rutile tin(IV) oxide (P42/mnm, no. 136), tin-site platinum (Pt_Sn), direction-averaged, at a neutral defect density of 1e20 cm^-3; PBEsol (partly with r2SCAN force constants) + T-matrix and Boltzmann transport (remark: the same calculation in r2SCAN missed its lab check); phonon thermal conductivity degradation (T = 300 K): 11 %; Δ(1/κ) at room temperature: 3.4 m K/kW
elemental silicon (Si), interstitial iron atom (Fe_i), 1 × 10^20 defects per cm^3, each with charge +1 and 3 unpaired electrons, no phonon scattering by free carriers; HSE06 (partly with r2SCAN force constants) + T-matrix and Boltzmann transport (remark: the same calculation in r2SCAN missed its lab check on dopants that give free carriers; leaves out scattering by the defect's spin or reorientation; rough, as its electronic state depends on the k-points); phonon thermal conductivity degradation (T = 300 K): 52 %; Δ(1/κ) at room temperature: 6.1 m K/kW
gallium mononitride (GaN), gallium-site zirconium (Zr_Ga), direction-averaged, q = +1, n_def = 1e20 cm⁻³, carrier-phonon scattering not included; PBEsol (partly with r2SCAN force constants) + T-matrix and Boltzmann transport (remark: the same calculation in r2SCAN missed its lab check on dopants that give free carriers; the defect's scattering is probably a little low; from a small supercell, whose images affect the defect strongly); phonon thermal conductivity degradation (T = 300 K): 35 %; Δ(1/κ) at room temperature: 2.4 m K/kW
4H-carborundum, carbon-site molybdenum (Mo_C), 4H phase, hexagonal carbon site, charge state 0, Mo displaced on relaxation as in a vacancy-interstitial pair, defect density 1e20 cm^-3, averaged over crystal directions; HSE06 (partly with r2SCAN force constants) + T-matrix and Boltzmann transport (remark: the same calculation in r2SCAN missed its lab check; from a small supercell, whose images affect the defect strongly); phonon thermal conductivity degradation (T = 300 K): 69 %; Δ(1/κ) at room temperature: 4.8 m K/kW